- tetragonal rutile tin dioxide, gallium-zinc pair (Ga_Sn–Zn_Sn), charge -2, spin 1/2, about Cs symmetry, nucleus: Sn with 6 O at 2.05 to 2.09 Å, 3.63 Å from the atom with the most spin: r2SCAN on HSE06 geometries (remark: the isotropic part lacks core polarization) isotropic ¹¹⁹Sn hyperfine coupling a 21.9 MHz, axial ¹¹⁹Sn hyperfine coupling b (A∥ = a + 2b) -0.42 MHz